Computed values

Mo3ReS8 in #44, 2 GPa by PBE+D3(BJ) => longest distance from Re to its first shell of neighbours 2.399 Å, change in volume -3.406 %